According to HSE06, Mo_{In}–O_{i} in bixbyite In2O3 [Ia-3] (charge 0, spin 1/2, on the In site with 6 O at a mean 2.19 Å, about C1 symmetry, nucleus: In with 6 O at 2.13 to 2.31 Å, 3.31 Å from the atom with the most spin) has a quadrupole coupling eQVzz/h of ¹¹⁵In of 187 MHz, a field-gradient asymmetry η of 0.07, a net spin on the atom (in its Voronoi cell) of 0.009 electrons, a net s spin on the atom (in its PAW sphere) of 0.007 electrons, a net p spin on the atom (in its PAW sphere) of 0.004 electrons and a net d spin on the atom (in its PAW sphere) of 0.001 electrons.